Computed values

Q: What does optB88-vdW//r²SCAN+rVV10 give for the reaction [C7H5O]* + MoCl5 → Cl* + [C7H5O]MoCl4* at a full inhibitor layer of benzaldehyde (bound by benzaldehyde → C7H5O* + ½ H2; 2.0 per nm²) on bare W(110) (1.48 nm² cell) (remark: not checked against measurements)?
A: The apparent barrier (transition state vs. separated reactants) is -0.90 eV, the activation energy E$_{a}$ referenced to the adsorbed state is 1.02 eV and the reaction energy from the separated reactants to the adsorbed products is -1.99 eV.

Q: What does HSE06-D3(BJ)//r²SCAN+rVV10 give for the reaction Cl* + Si2H6 → SiH3* + SiH3Cl on silicon (100) surface, 2×1 dimer reconstruction, with one chlorine atom on each dimer atom (A = 1.18 nm² per cell) (remark: r2SCAN+rVV10 missed its lab check on barriers; a higher saddle may lie on the way; the saddle covers only part of the step)?
A: The apparent barrier (transition state vs. separated reactants) is 2.03 eV.

Task: estimate the rev-vdW-DF2//r²SCAN+rVV10 result for the reaction Ru(tmm)(CO)3 → Ru(tmm)(CO)2* + CO (Ru(tmm)(CO)3 = tricarbonyl(trimethylenemethane)ruthenium) at a full inhibitor layer of aniline (bound by aniline + OH* → C6H6N* + H2O; 4.5 per nm²) on amorphous Al$_{2}$O$_{3}$ surface bearing 7.2 OH groups per nm² (A = 1.11 nm² per cell) (remark: not checked against measurements; a surface atom is drawn up, over an unknown barrier; from a constrained structure, not a true saddle; one patch of a glass that a learned potential made; the slab has a lower form).
Answer: apparent barrier (transition state vs. separated reactants) 6.18 eV, activation energy E$_{a}$ referenced to the adsorbed state 6.60 eV and increase in TS energy caused by the inhibitor, relative to the uninhibited surface, each at its best site 5.30 eV

Task: estimate the optB88-vdW//r²SCAN+rVV10 result for the reaction OH* + MeSH → SMe* + H2O (MeSH = methanethiol) on amorphous SiO2 with 4.1 OH per nm² (1.45 nm² cell) (remark: r2SCAN+rVV10 missed its lab check on barriers; one patch of a glass that a learned potential made; the reference surface relaxed to a lower form; the slab has a lower form).
Answer: apparent barrier (transition state vs. separated reactants) 1.06 eV

Task: estimate the r²SCAN+rVV10 result for the reaction O-H* + Ru(tmm)(CO)3 → O-Ru(CO)3(tmm·H)* (Ru(tmm)(CO)3 = tricarbonyl(trimethylenemethane)ruthenium) at a full inhibitor layer of 3-hexyne (bound by hexyne + H* → C6H11*; 2.5 per nm²) on amorphous HfO$_{2}$ surface bearing 6.7 OH groups per nm² (A = 1.19 nm² per cell) (remark: not checked against measurements; one patch of a glass that a learned potential made).
Answer: apparent barrier (transition state vs. separated reactants) 2.03 eV, activation energy E$_{a}$ referenced to the adsorbed state 2.65 eV, increase in TS energy caused by the inhibitor, relative to the uninhibited surface, each at its best site 1.74 eV and reaction energy from the separated reactants to the adsorbed products 0.74 eV

Task: estimate the HSE06-D3(BJ)//r²SCAN+rVV10 result for the reaction N-H* + HfCp2Me2 → N-Hf(C5H5)2Me* + CH4 (HfCp2Me2 = bis(cyclopentadienyl)dimethylhafnium) at a full inhibitor layer of butanal (bound by butanal → C4H8O*; 0.9 per nm²) on amorphous Si$_{3}$N$_{4}$ with 4.3 NH$_{2}$ and 4.3 NH per 100 Å² of surface (A = 1.16 nm² per cell) (remark: not checked against measurements; its edge-sharing tetrahedra may be unusually reactive; one patch of a glass that a learned potential made; the slab has a lower form).
Answer: apparent barrier (transition state vs. separated reactants) -0.08 eV, activation energy E$_{a}$ referenced to the adsorbed state 0.91 eV, increase in TS energy caused by the inhibitor, relative to the uninhibited surface, each at its best site -0.01 eV, reaction energy from the separated reactants to the adsorbed products -2.02 eV and net reaction energy with reactants and products at infinite separation -1.84 eV

Q: What does r²SCAN+rVV10 give for the reaction Ru(EtCp)(dmpd) → C14H19Ru* + H* (by C-H scission; Ru(EtCp)(dmpd) = (2,4-dimethylpentadienyl)(ethylcyclopentadienyl)ruthenium) at a full inhibitor layer of acetic acid (bound by AcOH → C2H3O2* + ½ H2; 7.6 per nm²) on bare Ru(0001) slab (A = 1.57 nm² per cell) (remark: not checked against measurements; from a constrained structure, not a true saddle; the inhibitors move aside, over an unknown barrier)?
A: The apparent barrier (transition state vs. separated reactants) is 3.15 eV, the activation energy E$_{a}$ referenced to the adsorbed state is 3.67 eV and the increase in TS energy caused by the inhibitor, relative to the uninhibited surface, each at its best site is 4.80 eV.

Q: What does rev-vdW-DF2 on r²SCAN+rVV10 geometries give for the reaction Si-OH + H2 → Si-H + H2O of one molecule with one Si-OH bond in amorphous SiO2 with one OH group to six Si (modelled as Si36O75H6) (at one 1.62 Å bond picked for a low transition state, with the attacked Si bonded to 4 O, and the leaving O to 1 H and 1 Si at an angle of 114° to the bond) (remark: barely checked against measurements; the glass is a bond-switching model; probably about 0.2 eV too low, to judge by coupled cluster on molecules; the highest of 2 saddles)?
A: The energy of the activated complex relative to the free gas and the bare glass is 2.11 eV and the activation energy E$_{a}$ from the lowest-energy pre-reaction state at the bond is 2.23 eV.

Q: What does optB88-vdW//r²SCAN+rVV10 give for the reaction [C6H12BO2]* + MoCl5 → Cl* + [C6H12BO2]MoCl4* at a full inhibitor layer of pinacolborane (bound by HBpin → BC6H12O2* + ½ H2; 2.6 per nm²) on bare Mo(110) (1.54 nm² cell) (remark: not checked against measurements; from a constrained structure, not a true saddle)?
A: The apparent barrier (transition state vs. separated reactants) is 1.72 eV.

Q: What does r²SCAN+rVV10 give for the reaction [C2H3O2]* + HfI4 → I* + [C2H3O2]HfI3* at a full inhibitor layer of acetic acid (bound by AcOH → C2H3O2* + ½ H2; 6.7 per nm²) on bare Cu(111) (1.48 nm² cell) (remark: not checked against measurements; the top may be a constrained point on the way into the layer)?
A: The apparent barrier (transition state vs. separated reactants) is -0.29 eV and the activation energy E$_{a}$ referenced to the adsorbed state is 0.15 eV.

Q: What does r²SCAN on r²SCAN+rVV10 geometries give for the reaction Si-H + HF → Si-F + H2 of one molecule with one Si-H bond in non-crystalline SiC hydrogenated to 42 at.% H (cell formula Si$_{40}$C$_{44}$H$_{60}$) (local geometry of one 1.49 Å bond selected for an energetically low transition state: target Si 1.49 Å from its H and 1.85, 1.93 and 1.97 Å from its three C, outgoing H linked to 1 Si) (remark: barely checked against measurements; the glass is a bond-switching model; probably about 0.2 eV too low, to judge by coupled cluster on molecules)?
A: The energy of the activated complex relative to the free gas and the bare glass is 0.99 eV and the activation energy E$_{a}$ from the lowest-energy pre-reaction state at the bond is 1.20 eV.